First-principles data

Task: estimate the LDA result for monoclinic GeFBr in C2/m, no. 12.
Answer: volume 21.0 Å³ per atom

Q: What does PET-OMat-S (machine-learned potential) give for rhombohedral Hf2CrMn3 in R-3m, no. 166 (+2.4% (10-10) biaxial strain)?
A: The volume is 14.7 Å³ per atom.